Simulation summary

When SbPTe3 in C2/m is calculated with r2SCAN+rVV10, the density of states within about 0.2 eV of the Fermi level is 0.060 states/eV per atom.

We ran OFR2 on hcp Ta in P63/mmc and found that its density of states within about 0.2 eV of the Fermi level is 1.248 states/eV per atom, its mean Fermi velocity is 4.964 10⁵ m/s and its energy relative to the Pm-3n structure is 261.9 meV/atom.

When UFeGa5 in P4/mmm (+2% uniaxial strain along [110]) is calculated with PBEsol+SOC (remark: doubtful), the density of states within about 0.2 eV of the Fermi level is 1.002 states/eV per atom and the largest spin moment on one atom is 0.010 μB.

We ran LDA on CaLa2Zn6 in P6/mmm and found that its density of states within about 0.2 eV of the Fermi level is 0.843 states/eV per atom.

We ran HISS on V₂U in Fd3̄m (uniaxially strained by +4.5% along [001]) and found that its density of states within about 0.2 eV of the Fermi level is 1.218 states/eV per atom, its energy relative to the unstrained cell is 17.13 meV/atom and its uniaxial stress, positive in tension is 7.412 GPa.

We ran SG4 on Ta₃ZrSi₃Ge in Pm and found that its density of states within about 0.2 eV of the Fermi level is 0.521 states/eV per atom.

When Fe6AlGe in P-6m2 (spins ferromagnetic) is calculated with optB88-vdW, the density of states within about 0.2 eV of the Fermi level is 0.672 states/eV per atom, the spin polarisation near the Fermi level is -20.39 % and the largest spin moment on one atom is 2.124 μB.

When NbS2 in R-3m (+1.2% biaxial strain in the (0001) plane) is calculated with HSE12s, the density of states within about 0.2 eV of the Fermi level is 0.573 states/eV per atom and the mean Fermi velocity is 4.866 10⁵ m/s.

We ran rev-vdW-DF2 on Sn2ZrS4Te2 in P-3m1 (at 4 GPa) and found that its density of states within about 0.2 eV of the Fermi level is 0.394 states/eV per atom.

We ran r²SCAN on Pd₂Rh₂SbAs in P4mm (+2% uniaxial deformation along [110], cell otherwise fixed) and found that its density of states within about 0.2 eV of the Fermi level is 0.152 states/eV per atom, its energy relative to the unstrained cell is 4.535 meV/atom and its uniaxial stress, positive in tension is 4.218 GPa.

We ran mBEEF on CoSc₂As in Amm2 (under biaxial strain of +2.4% in the (010) plane) and found that its density of states within about 0.2 eV of the Fermi level is 0.439 states/eV per atom and its mean Fermi velocity is 2.022 10⁵ m/s.

We ran PBEsol on CuZr in Cm (-4.5% uniaxial strain along [001], other dimensions held) and found that its density of states within about 0.2 eV of the Fermi level is 0.998 states/eV per atom, its energy relative to the unstrained cell is 20.23 meV/atom and its uniaxial stress, positive in tension is -8.694 GPa.

We ran PBEsol on Bi₃CoMn in Cmmm (strained +5.4% in shear between [001] and [010]) and found that its density of states within about 0.2 eV of the Fermi level is 0.593 states/eV per atom, its spin polarisation near the Fermi level is -6.45 %, its largest spin moment on one atom is 3.657 μB, its energy relative to the unstrained cell is 1.169 meV/atom and its shear stress is 0.306 GPa.

We ran LDA on TiFe4In in F-43m (+2.4% biaxial strain in the (111) plane, other dimensions held) (remark: doubtful) and found that its density of states within about 0.2 eV of the Fermi level is 0.763 states/eV per atom, its spin polarisation near the Fermi level is -1.35 %, its largest spin moment on one atom is 1.674 μB, its magnetocrystalline anisotropy (positive for an easy axis) is 0.000 meV/atom, its magnetocrystalline anisotropy per volume (positive for an easy axis) is -0.004 MJ/m³ and its orbital moment of the most magnetic element is 0.045 μB.

Experiment gives unstrained Ni (fcc, Fm-3m) an ordered moment of 0.6 μB (for Ni, 0 K, neutron diffraction). We ran PBEsol on nickel in Fm3̄m (uniaxially strained by +1.5% along [111]) and found that its density of states within about 0.2 eV of the Fermi level is 1.696 states/eV per atom, its mean Fermi velocity is 2.777 10⁵ m/s, its spin polarisation near the Fermi level is -80.08 %, its largest spin moment on one atom is 0.610 μB, its energy relative to the unstrained cell is 2.405 meV/atom and its uniaxial stress, positive in tension is 5.128 GPa.

We ran TM on Al₃CuNiPdY₃ in P6̄ and found that its density of states within about 0.2 eV of the Fermi level is 0.741 states/eV per atom.

We ran SOGGA on Pt₇Co in I4/mmm (under biaxial strain of -0.8% in the (001) plane) and found that its density of states within about 0.2 eV of the Fermi level is 1.350 states/eV per atom, its spin polarisation near the Fermi level is -21.03 %, its largest spin moment on one atom is 2.012 μB, its energy relative to the unstrained cell is 2.228 meV/atom and its mean in-plane stress, positive in tension is -3.015 GPa.

We ran TASK on tantalum(IV) fluoride in I4/mmm and found that its density of states within about 0.2 eV of the Fermi level is 0.284 states/eV per atom.

When NbW₂ in Cmcm is calculated with HSE06, the density of states within about 0.2 eV of the Fermi level is 0.361 states/eV per atom.

When Hg₄Ca₂Ba in Immm is calculated with HSE06, the density of states within about 0.2 eV of the Fermi level is 0.655 states/eV per atom.

When HgMg₄Te₅ in R3̄m (at p = 2 GPa) is calculated with LDA, the density of states within about 0.2 eV of the Fermi level is 0.210 states/eV per atom.

When Zn₃Ir₂Y in P6/mmm is calculated with HSE06, the density of states within about 0.2 eV of the Fermi level is 0.563 states/eV per atom.

When Nb2SnSe6 in C2/m is calculated with LDA, the density of states within about 0.2 eV of the Fermi level is 0.497 states/eV per atom.

When Ti4Mo3 in C2/m (-3% biaxial strain in the (100) plane) is calculated with r²SCAN, the density of states within about 0.2 eV of the Fermi level is 1.118 states/eV per atom, the energy relative to the unstrained cell is 19.46 meV/atom and the mean in-plane stress, positive in tension is -6.050 GPa.

When AuRuTi₄ in P4/mmm (in the Zr₄RuAu lattice) is calculated with PBEsol, the density of states within about 0.2 eV of the Fermi level is 0.817 states/eV per atom.

When Sn₄AuAg₂ in C2/m is calculated with PBEsol, the density of states within about 0.2 eV of the Fermi level is 0.435 states/eV per atom, the shear modulus (Hill average) is 16.29 GPa, the Young's modulus (Hill average) is 45.51 GPa, the Poisson's ratio (Hill average) is 0.397, the longitudinal speed of sound in a polycrystal is 3.258 km/s and the transverse speed of sound in a polycrystal is 1.348 km/s.

We ran HSE06 on SnNiCu₂ in P4/nmm (in the Ag₂NiSn lattice) (remark: doubtful: it relaxed to a cell whose proportions differ from the given one's by over 8%) and found that its density of states within about 0.2 eV of the Fermi level is 0.305 states/eV per atom.

We ran r²SCAN on Pt₄La₂Mg₃Ca in C222 and found that its density of states within about 0.2 eV of the Fermi level is 0.506 states/eV per atom.

We ran TM on Al₄AgIrSc₂ in Amm2 (under biaxial strain of -0.5% in the (010) plane) and found that its density of states within about 0.2 eV of the Fermi level is 0.442 states/eV per atom.

We ran PBEsol on Bi₃InSe₂Te₄ in Imm2 and found that its density of states within about 0.2 eV of the Fermi level is 0.557 states/eV per atom.

When GaAlZn₈ in C2/m (under biaxial strain of -0.5% in the (001) plane) is calculated with PBEsol, the density of states within about 0.2 eV of the Fermi level is 0.291 states/eV per atom, the energy relative to the unstrained cell is 0.372 meV/atom and the mean in-plane stress, positive in tension is -0.744 GPa.

We ran HSE06 on AuCu₃AgDy in R3m (remark: doubtful) and found that its density of states within about 0.2 eV of the Fermi level is 0.350 states/eV per atom.